Compound & System & Method & new Ge-H bond length in the product [Å] \\
\hline
Ge(111) surface with each topmost Ge atom bonded to one H atom & etch step (*Ge)GeH2F + H2O(g) → *GeH + GeH2F(OH)(g) (H2O breaking the last Ge-Ge back bond), 1.25 nm² surface cell & r²SCAN+rVV10 & 1.54 \\